Compound & Space group & Theory & Result \\
\hline
C12H16Br2CuN4O2 & P-1 & r2SCAN+rVV10 shifted to the HSE06 gap & refractive index at 589 nm (at 14° from a) 1.71; refractive index at 589 nm (at 47° from c) 1.86; refractive index at 589 nm (at 43° from b) 1.94 \\
Mg6In5Bi & Immm & r2SCAN & states at the Fermi level 0.36 per eV per atom \\
cubic ZrPtZn₂ & F-43m, No. 216 & r2SCAN & computed band gap with spin-orbit coupling 0.00 eV \\
triclinic K₄TiO₄ & P-1, No. 2 & r2SCAN & mean Bader charge (K) 0.82 e; mean Bader charge (Ti) 2.15 e; mean Bader charge (O) -1.36 e \\